Simulation summary

1. bare Ru(0001), surface Ru atom (bonded to 9 Ru, and to Br of the adsorbate; level with the adsorbate-free surface's top heavy atom; one of 3 alike) beside reacted HBr (split into Br (on Ru) and H (on Ru)), coverage 0.99 per nm²: r2SCAN on r2SCAN+rVV10 geometries (remark: other products may be lower) Bader charge of Ru (ground state) 0.04 e, Bader charge of Ru (with the core hole, counting its charge) -0.24 e